Computed values

| crystal | space group | system | method | remark | result |
|---|---|---|---|---|---|
| Os₂Al₃ | I4/mmm | free-standing (110) slab, 0.66 nm thick,, conduction along [11̄0] at 300 K, 3 atomic planes thick | PBEsol + non-self-consistent spin-orbit coupling on rescaled r2SCAN geometries | not checked against measurements | ballistic conductance per width 5.03 G₀/nm; ballistic conductance per cross-sectional area 0.591 ×10¹⁵ S/m²; ratio to the bulk's ballistic conductance per area 1.07; ratio to the bulk's conductivity (at the same constant relaxation time) 0.572 |
| gallium antimonide | - | N on the Sb site (N_Sb), uncharged | PBEsol (partly with r2SCAN force constants) + T-matrix and Boltzmann transport | the same calculation in r2SCAN missed its lab check; the host's gap nearly or wholly closes in this functional; sensitive to a small gap between the defect's levels | threshold defect concentration (lowering the lattice thermal conductivity at 300 K by 10%) 1.3e+19 cm⁻³; threshold defect concentration (lowering the lattice thermal conductivity at 300 K by 50%) 2.1e+20 cm⁻³ |
| gallium(III) nitride | - | Zn on the Ga site next to Be on the Ga site (Zn_Ga–Be_Ga), charge -1, spin 1/2, about C1 symmetry, nucleus: Zn with 4 N at 1.97 to 2.30 Å, part of the defect, 2.3 Å from the atom with the most spin | DD-PBE0 on HSE06 geometries | - | quadrupole coupling eQVzz/h of ⁶⁷Zn 50.4 MHz; net spin on the atom (in its Voronoi cell) 0.041 electrons |
| 5-atom iron nucleus on the clean RuO₂(110) surface | - | lowest-energy structure found, unreacted with the surface | r2SCAN+rVV10 | this method missed its lab check; rests on an intact structure that is metastable against reacting with the surface; the slab's magnetism may be an artefact | binding energy per atom against isolated adatoms (positive if bound) 0.26 eV; energy to detach one atom as an isolated adatom 0.48 eV; energy per atom relative to the bulk metal 0.47 eV; binding energy per atom against free atoms (positive if bound) 4.42 eV; energy to split into adsorbed clusters of 3 and 2 atoms 0.65 eV |
| aqueous cleavage of the Ge-Ge bond of GeH-Ge at a corner of a ten-atom cage cut from germanium and capped with H, as on a (111) face (a cluster model of germanium) by F⁻ | - | 3 extra explicit H2O, [etchant] = 1 M, direct route, no adduct | PBE0-D3(BJ)/SMD//B3LYP-D4 | this method missed its lab check; ωB97M-V's barriers for Ge and SiGe are far above those from measured etch rates | Gibbs energy barrier at 25 °C (largest rise from the reactants or any minimum reached first) 167.9 kJ/mol; log10 of the Eyring rate per bond in s⁻¹ (25 °C, 1 mol/L of etchant) -16.6 |
| clean rutile TiO₂(110) surface | - | ligand transfer O* + Hhfac → O-H* + hfac*, which hands hfac to a top Ti atom (originally bonded to 5 O), surface unit cell of 1.15 nm² | RPBE//r2SCAN+rVV10 | not checked against measurements; sensitive to the slab's thickness | activation barrier (from the adsorbed state) -0.13 eV; transition-state energy (relative to the separated reactants) 0.42 eV; reverse barrier 0.15 eV; overall barrier (largest rise from any state to a later one) 0.55 eV |
| amorphous phosphosilicate with a 1:8 phosphorus-to-silicon atom ratio (represented by Si₃₂P₄O₇₄) | - | reaction P-O + HBr → P-Br + H-O of one molecule with one P-O bond, at a representative 1.56 Å P–O bond, attacked P coordinated by 4 O, leaving O by 1 P and 1 Si, P–O–Si angle 127° | PBE0-D3(BJ) on r2SCAN+rVV10 geometries | the glass is a bond-switching model | theoretical gap of the cell at Γ (before the molecule comes) 7.93 eV; theoretical gap of the cell at Γ (with the molecule beside it, before it reacts) 6.91 eV; theoretical gap of the cell at Γ (in the product) 7.30 eV |
| amorphous multicomponent oxide with In, Ga and Zn cations in a mole ratio of 4:2:3 | - | O atom (bonded to 2 In and 1 Zn; 2.38 Å from the defect) at an O vacancy with one H 3.5 Å away (charge -1; as H on metal; the missing O was bonded to 3 In and 1 Zn; the metals nearest to the vacant site are In at 1.9 Å, In at 2.2 Å, In at 2.2 Å, In at 2.4 Å and Zn at 2.9 Å) | r²SCAN | such values missed their lab check; a learned potential made the glass; it may ionize in a larger cell; metals trap two of the electrons, and in HSE06 such forms are almost never as stable as charge +1 | quadrupole coupling C_Q of ¹⁷O 5.06 MHz; field-gradient asymmetry η 0.69 |